Calculated properties

Within DFT (r2SCAN), half-Heusler LiAlSn is found to have an electron effective mass m* of 0.40 mₑ.
Sr3Au2Ge4 (strontium gold germanide) (C2/m) was studied in DFT (r2SCAN), where its elastic stiffness C46 equals -5.9 GPa.
TiBr2F (Immm) was studied in r²SCAN+U+rVV10 shifted to the HSE06 gap, where its calculated absorption threshold measured from the band-gap energy equals 0.95 eV, its lowest photon energy with direct absorption coefficient α_dir ≥ 10 μm⁻¹ equals 3.84 eV, its α at 589 nm (direct transitions only) equals 0.00 per μm and its theoretical maximum power conversion efficiency of a 0.5 μm thick solar cell from direct absorption equals 2.2 %.
CsSnAsBr6 (P312) was studied in r²SCAN + SOC, where its spin splitting of the valence band equals 60 meV, its conduction band spin-splitting energy equals 0.00 meV and its spin-splitting coefficient α for conduction electrons equals 0.09 eV Å.
Li2Sr4Cd3P6 (lithium strontium cadmium phosphide) (Cmcm) was studied in DFT (r2SCAN), where its P–P nearest-neighbor distance equals 2.28 Å, its minimum Li–P interatomic distance equals 2.45 Å, its minimum Cd–P interatomic distance equals 2.61 Å and its minimum Sr–P interatomic distance equals 3.09 Å.
Within r²SCAN+rVV10, ZrTeS4 (Pmn21) is found to have a mean atoms-in-molecules (AIM) charge on Zr of 2.18 e, a mean atoms-in-molecules (AIM) charge on Te of 1.31 e and a mean atoms-in-molecules (AIM) charge on S of -0.87 e.
BaCaMn2Cl8 (barium calcium manganese chloride) (P-3) was studied in r²SCAN+U+rVV10, where its volume equals 26.9 Å³ per atom.
Mn3Fe4V6O24 (manganese iron vanadium oxide) (P-1) was studied in r²SCAN+U shifted to the HSE06 gap, where its calculated absorption threshold measured from the band-gap energy equals 0.13 eV, its lowest photon energy with direct absorption coefficient α_dir ≥ 10 μm⁻¹ equals 3.48 eV, its α at 589 nm (direct transitions only) equals 0.00 per μm and its theoretical maximum power conversion efficiency of a 0.5 μm thick solar cell from direct absorption equals 13.5 %.